We ran r2SCAN on Si3C (R-3m) (remark: without LO-TO splitting) and found that its top optical phonon is 767 cm-1.
We ran LDA on CGe3 (Imm2, No. 44) (remark: without LO-TO splitting) and found that its top optical phonon is 665 cm-1.
We ran PBEsol on GeSn9 (R3m, No. 160) ((0001) biaxial strain, ε = +3%) (remark: without LO-TO splitting) and found that its top optical phonon is 197 cm-1.
When LuC8 (P6/mmm) is calculated with MACE-MPA-0 (machine-learned potential) (remark: without LO-TO splitting), the top optical phonon is 1274 cm-1.